{"compound": "RbKCl₂", "space_group": "#225", "method": "PBEsol", "volume per atom [Å3/atom]": 28}